single O vacancy in the near-interface region of an amorphous SiO2/(-201)-oriented β-Ga2O3 structure, 1.0 Å into the β-Ga2O3 from interface 1, at a site bonded to 3 Ga + 1 Si by TASK (remark: one site in one model; not converged with the cell's size; the same calculation in HSE06 missed its lab check) → effective correlation energy U (charge +1) -0.83 eV
C on Si's site near the interface of nitrided SiO2 on the polar faces of 4H-SiC, 1.9 Å into the amorphous SiO2 from interface 2, the C face, (000-1), of 4H-SiC against nitrided SiO2, at a site bonded to 4 O by DFT-HSE06 (remark: one site in one model; this method missed its lab check) → effective correlation energy U (charge +1) 0.32 eV
O interstitial at SiO2/polar Al0.25Ga0.75N interfaces, 5.1 Å into the Al0.25Ga0.75N from interface 2, the N face, (000-1), of Al0.25Ga0.75N against SiO2, bonded to 2 Al + 2 Ga at charge +2, bonded to 3 Al at charge -2 by TASK (remark: one site in one model; includes a wider rearrangement of the stack; the defect moves or rebonds away from this site; the same calculation in HSE06 missed its lab check) → effective correlation energy U (charge +1) 0.17 eV, effective correlation energy U (charge 0) 1.63 eV
Ge vacancy defect near the (001) Ge/SiO2 interface, 3.4 Å deep on the Ge side of interface 1, 4 Ge bonds at the site by DFT-r2SCAN (remark: one site in one model; not converged with the cell's size; the same calculation in HSE06 missed its lab check) → effective correlation energy U (charge -2) 0.59 eV, effective correlation energy U (charge -3) 0.24 eV